Computed values

When aniline adsorbed on bare diamond(100), with symmetric dimers (2×1) (adsorbed as the whole molecule, 0.99 per square nanometre) is calculated with r2SCAN+rVV10 (remark: this method missed its lab check), the adsorbate binding energy E_b (more negative = stronger binding) is -5.86 eV.
When AlH3(N(CH3)3) adsorbed on Al/Ir-terminated IrAl(110) precovered with 3.9 Al per nm² (periodic surface cell of 1.02 square nanometres) is calculated with rev-vdW-DF2 (remark: this method missed its lab check on clean surfaces; the surface itself rearranges), the adsorption energy ΔE_ads (exothermic negative) is -1.97 eV.
We ran RPBE-D3//r2SCAN+rVV10 on WF6 adsorbed on amorphous Si3N4 with 4.3 F and 4.3 NH per nm² (adsorbed as the whole molecule, 0.86 per square nanometre) (remark: not checked against measurements; one small patch, and a learned potential made the glass; the surface is metastable, as it has a lower form; at best metastable, as a reacted form is lower in r2SCAN+rVV10) and found that its adsorbate binding energy E_b (more negative = stronger binding) is -0.14 eV.
We ran r2SCAN+rVV10 on N2H4 adsorbed on Ge(100)-(2×1) with one OH and one H per dimer, all OH on the same side of the row (adsorbed as the whole molecule, 0.78 per square nanometre) (remark: not checked against measurements) and found that its adsorbate binding energy E_b (more negative = stronger binding) is -0.85 eV.
When Al(CH3)Cl2* on Al-terminated D0₂₃ (tI16) ZrAl3(110) is calculated with rev-vdW-DF2 (remark: this method missed its lab check), the adsorption energy ΔE_ads (exothermic negative) is -1.93 eV and the ΔE_f [Al(s), CH4(g), HCl(g), H2(g) reference] is -3.46 eV.
We ran optB88-vdW//rev-vdW-DF2 on H2O2* on Cl-precovered Rh(111), 6.0 Cl nm⁻² (periodic surface cell of 1.01 square nanometres) (remark: the same calculation in rev-vdW-DF2 missed its lab check on clean surfaces; an adsorbed state may be short-lived) and found that its adsorption energy ΔE_ads (exothermic negative) is -0.74 eV and its coverage-induced change in adsorption energy from the clean surface (positive if weaker) is -0.08 eV.
When adsorbed HBr on bare Nb(110) (adsorbed as the whole molecule, 0.81 per square nanometre) is calculated with vdW-DF2 (remark: the same calculation in r2SCAN+rVV10 missed its lab check; at best metastable, as a reacted form is lower in r2SCAN+rVV10), the adsorbate binding energy E_b (more negative = stronger binding) is -0.22 eV.
When SiH2Cl2 adsorbed on Ru/Si-terminated CsCl-type RuSi(110) precovered with 16.5 Ru per nm² (periodic surface cell of 0.97 square nanometres) is calculated with rev-vdW-DF2 (remark: this method missed its lab check on clean surfaces; the program warned about an electronic state; an adsorbed state may be short-lived; it may split as it lands), the adsorption energy ΔE_ads (exothermic negative) is -0.77 eV.
We ran r2SCAN+rVV10 on MoCl5 on the 2×1 reconstructed Si(100) surface terminated by one F per dimer atom (adsorbed as the whole molecule, 0.85 per square nanometre) (remark: not checked against measurements; at best metastable, as a reacted form is lower in r2SCAN+rVV10) and found that its adsorbate binding energy E_b (more negative = stronger binding) is -0.69 eV.
We ran RPBE//rev-vdW-DF2 on Ru(C2H5)Cp(CO)2 adsorbed on Ru(10-15) precovered with 11.8 H per nm² (periodic surface cell of 1.69 square nanometres) (remark: the same calculation in rev-vdW-DF2 missed its lab check on clean surfaces) and found that its adsorption energy ΔE_ads (exothermic negative) is 0.68 eV.
When N2O adsorbed on the Ir(111) surface with 1.9 preadsorbed EtCp ligands per nm² (periodic surface cell of 1.61 square nanometres) is calculated with optB88-vdW//rev-vdW-DF2 (remark: the same calculation in rev-vdW-DF2 missed its lab check on clean surfaces), the adsorption energy ΔE_ads (exothermic negative) is -0.90 eV.
We ran r2SCAN+rVV10 on aminated m-HfO2(001) (3.8 bridging NH2, 3.8 bridging OH per nm²) with adsorbed HCOOH (adsorbed as the whole molecule, 0.95 per square nanometre) (remark: not checked against measurements; the surface is metastable, as it has a lower form; at best metastable, as a reacted form is lower in r2SCAN+rVV10) and found that its adsorbate binding energy E_b (more negative = stronger binding) is -1.01 eV.